Simulation summary

Calculations on MoCl5 adsorbed on a full inhibitor layer of benzotriazole (bound by benzotriazole + OH* → C6H4N3* + H2O; 2.1 per nm²), less one molecule per cell, on amorphous SiO2 with 4.1 OH per nm² (1.45 nm² cell) with r2SCAN+rVV10 (remark: not checked against measurements; one patch of a glass that a learned potential made; the reference layer relaxed to a lower form; the slab has a lower form) yield a molecular ΔE_ads (negative for binding) of -0.99 eV.
Calculations on tetraisopropoxohafnium adsorbed on bare W(110) (1.48 nm² cell) with rev-vdW-DF2//r2SCAN+rVV10 (remark: this method missed its lab check on desorption) yield a molecular ΔE_ads (negative for binding) of -3.39 eV.
With rev-vdW-DF2//r2SCAN+rVV10, we obtain for (ethylcyclopentadienyl)(pyrrolyl)ruthenium adsorbed on a full inhibitor layer of aniline (bound by aniline → C6H6N* + ½ H2; 1.9 per nm²), less one molecule per cell, on bare (0001) face of ruthenium (1.57 nm² of surface per supercell) (remark: not checked against measurements) a molecular ΔE_ads (negative for binding) of -3.29 eV.
With optB88-vdW//r2SCAN+rVV10, we obtain for bis(ethylcyclopentadienyl)ruthenium adsorbed on a full inhibitor layer of butylamine (bound by BuNH2 → C4H11N*; 1.7 per nm²) on NH2/NH-terminated amorphous Si3N4 (4.3 NH2/nm², 4.3 NH/nm²) (1.16 nm² of surface per supercell) (remark: not checked against measurements; one patch of a glass that a learned potential made; the reference layer relaxed to a lower form; the slab has a lower form) a molecular ΔE_ads (negative for binding) of -1.37 eV.
With rev-vdW-DF2//r2SCAN+rVV10, we obtain for butanethiol adsorbed on clean amorphous HfO2 (1.19 nm² of surface per supercell) (remark: this method missed its lab check on desorption; one patch of a glass that a learned potential made) a molecular ΔE_ads (negative for binding) of -1.48 eV.